Computed values

La2GaO2Cl (P4/nmm) was studied in r2SCAN+rVV10, where its total magnetic moment per atom equals 0.00 Bohr magnetons per atom.
Within r²SCAN, Y3B10Se2 (I4/mmm) (no spin) is found to have an average volume per atom of 13.1 Å³/atom.
Within B3LYP, TlCu12Al11Te12S12 (P1) is found to have a calculated band gap including spin-orbit coupling of 1.89 eV, a density of 4.55 g cm⁻³ and a formation energy ΔE_cp relative to the most competing phases of 66 meV per atom.
Within HSEsol, Ag15CuCd8Ge8OSe31 (P1) is found to have a calculated E_gap of 0.81 eV.
Within HSEsol, Cs7LiPt4Br8Cl16 (P-4m2) is found to have a density of 4.36 g cm⁻³ and a formation energy ΔE_cp relative to the most competing phases of 21 meV per atom.
Mg4As2Te (P63/mmc) was studied in r²SCAN, where its incompressibility equals 56 GPa.
Within HSE, Zn10Pd3O16 (Pmmm) is found to have an average volume per atom of 10.8 Å³/atom.
The (110) surface plane of Ru2ZrSi (Fm-3m) was studied in r²SCAN, where its vacuum work function equals 4.01 eV.
The (0001) surface plane of NaV3N4 (P-3m1) was studied in r²SCAN, where its vacuum work function equals 2.63 eV.
Within r2SCAN+rVV10, Bi8Se9 (R-3m) is found to have a density of 7.82 g cm⁻³, a formation energy ΔE_cp relative to the most competing phases of 4 meV per atom, an atomization energy per atom of 3.01 eV/atom and a N(E_F) of 0.04 per eV per atom.
Within HSE, CrNb4V2SiO20 (P2) is found to have a calculated E_gap of 2.62 eV.
The (100) surface of LiGeSeS (P-1) (against: water) was studied in r2SCAN+rVV10, where its IE (semilocal DFT) equals 5.27 eV and its electron affinity at the semilocal level equals 3.41 eV.
NiPd3Be4 (P4/mmm) was studied in r²SCAN, where its G-modulus equals 83 GPa and its Young's modulus of elasticity equals 218 GPa.
Within r2SCAN+rVV10, the (011) surface plane of Cs2LiAlAs2 (Pmmn) is found to have a surface formation energy of 0.34 J m-2.
Within r2SCAN+rVV10, Se10O19 (Pmc21) is found to have a total magnetic moment per atom of 0.00 Bohr magnetons per atom.
Within LDA, Ba3Nb8HO13 (Cmmm) (compare: mixture) is found to have a band gap calculated within the local density approximation of 0.00 eV.